Formula; Space group; System; observed; Functional; Remark; Result
YGaAl6N8; P-42m; -; -; MS0; -; "computed width of the largest electronic gap close to EF 3.314 eV; computed HOMO-LUMO energy gap ΔEHL 3.314 eV"
Hf2TiS5Se; -; antimony incorporated on the hafnium sublattice (Sb(Hf)) (next to 6 S) in a sheet, 25% Sb doping; -; DFT-HSE06; doubtful: the k-mesh, or the interpolation on it, may be too coarse; "computed width of the largest electronic gap close to EF 0.453 eV; net magnetic moment of the simulation cell (spin only) 0.000 μ_B; largest on-site spin moment 0.000 μ_B"
pyrite-type SiN2; -; germanium incorporated on the silicon sublattice (Ge(Si)), substitution level 1/8; -; GFN1-xTB (tight binding); -; "computed width of the largest electronic gap close to EF 3.548 eV; computed HOMO-LUMO energy gap ΔEHL 3.548 eV"
Cu2ZnSiS4; Pmn21; Ge substituting for Si, 1 in 4; undoped Cu2ZnSiS4 (wurtz-stannite, Pmn21): band gap = 2.97 eV (300 K, indirect); HSE03; -; "computed width of the largest electronic gap close to EF 2.131 eV; computed HOMO-LUMO energy gap ΔEHL 2.131 eV"